Compound	Symmetry	Case	Theory	Remark	Isotropic ¹¹B hyperfine coupling a [MHz]	Axial ¹¹B hyperfine coupling b (A∥ = a + 2b) [MHz]	Quadrupole coupling eQVzz/h of ¹¹B [MHz]	Net spin on the atom (in its Voronoi cell) [electrons]
boron nitride (BN)	F-43m	complex formed by C on the B site and Si on the B site, charge +1, spin 1/2, about Cs symmetry, nucleus: B with 4 N at 1.54 to 1.57 Å, 2.32 Å from the atom with the most spin, mean of 2 alike	DD-PBE0 on HSE06 geometries	this charge is never the stable one	20.0	1.54	0.42	0.021